Calculated properties

We ran BLYP on the (100) surface of TiMnSb in P4/nmm (8.1 Å film) (remark: doubtful: it includes the strain energy of another functional's geometry) and found that its surface energy σ is 1.0 J/m².

We ran SOGGA on the (11-20) surface of MgAgCl3 in R-3 (9.7 Å film) (remark: doubtful: it includes the strain energy of another functional's geometry) and found that its surface energy σ is 0.2 J/m².

When hexagonal GeNb3Si2Ti3(10-10) in P-62m (film 5.9 angstroms in thickness) is calculated with r2SCAN+D3(BJ), the surface energy σ is 3.1 J/m².

When tetragonal AuIr2Zn3(110) in P4/mmm (film 4.4 angstroms in thickness) is calculated with HSE06 (remark: doubtful: it includes the strain energy of another functional's geometry), the surface energy σ is 1.6 J/m².

When the (010) surface of Ba3Pd2Cu2 in C2/m (10.9 Å film) is calculated with vdW-DF2 (remark: doubtful: it includes the strain energy of another functional's geometry), the surface energy σ is 0.6 J/m².

We ran LDA on tetragonal Ca2Mg5Y(100) in I4/mmm (film 10.7 angstroms in thickness) (remark: doubtful: it includes the strain energy of another functional's geometry) and found that its surface energy σ is 0.8 J/m².

When the (11-20) surface of U2SbN2 in P-3m1 (7.6 Å film) is calculated with PBEsol, the surface energy σ is 1.4 J/m².

We ran MACE-MPA-0 (machine-learned potential) on the (001) surface of MnFeB3 in Cmcm (5.9 Å film) and found that its surface energy σ is 2.4 J/m².

We ran MACE-MPA-0 (machine-learned potential) on inverse Heusler CoFe2Ge(110) (film 4.0 angstroms in thickness) and found that its surface energy σ is 1.7 J/m².

We ran WC on monoclinic zinc tungstate(010) in P21/c (film 11.7 angstroms in thickness) (remark: doubtful: it includes the strain energy of another functional's geometry) and found that its surface energy σ is 0.6 J/m².

We ran PBEsol on trigonal Au2SrYZn2(11-20) in P-3m1 (film 4.5 angstroms in thickness) and found that its surface energy σ is 1.1 J/m².

When perovskite CoF3Na(100) (film 5.6 angstroms in thickness) is calculated with PET-OMat-S (machine-learned potential) (remark: not the ground state), the surface energy σ is 0.5 J/m².

We ran r2SCAN on orthorhombic VW(001) in Imma (film 4.3 angstroms in thickness) and found that its surface energy σ is 3.2 J/m².

When the (110) surface of Sr2Nb2O7 in C2/m (11.2 Å film) is calculated with r2SCAN, the surface energy σ is 0.6 J/m².

We ran LDA on tetragonal Ir3Ru(110) in P4/mmm (film 9.5 angstroms in thickness) (remark: doubtful: it includes the strain energy of another functional's geometry) and found that its surface energy σ is 3.5 J/m².

When the (010) surface of HfZrGe2 in Pmc21 (10.7 Å film) is calculated with r2SCAN+D3(BJ), the surface energy σ is 2.5 J/m².

We ran LDA on orthorhombic GaIn2Mg3(010) in Cmmm (film 6.8 angstroms in thickness) (remark: doubtful: it includes the strain energy of another functional's geometry) and found that its surface energy σ is 0.7 J/m².

When orthorhombic ordered AlP0.5As0.5(100) in Pmn21 (film 3.9 angstroms in thickness) is calculated with r2SCAN, the surface energy σ is 0.7 J/m².

We ran PET-OMAD-S (machine-learned potential) on monoclinic iridium diphosphide(010) in P21/c (film 8.7 angstroms in thickness) and found that its surface energy σ is 1.9 J/m².

When monoclinic MgRb2Se4Zn2(010) in C2/m (film 8.0 angstroms in thickness) is calculated with PBEsol, the surface energy σ is 0.5 J/m².

We ran EAM (force field) on monoclinic Pd5Pt2(001) in C2/m (film 6.1 angstroms in thickness) and found that its surface energy σ is 1.8 J/m².

We ran HSE06 on chalcopyrite Ga0.5Al0.5As(110) in I-42d (film 6.0 angstroms in thickness) and found that its surface energy σ is 0.8 J/m².

When orthorhombic HfPd2Pt(001) in Cmcm (film 9.2 angstroms in thickness) is calculated with r2SCAN, the surface energy σ is 1.7 J/m².

We ran PBEsol on the (10-11) surface of corundum-type V2O3 in R-3c (7.9 Å film) (remark: doubtful) and found that its surface energy σ is 1.5 J/m².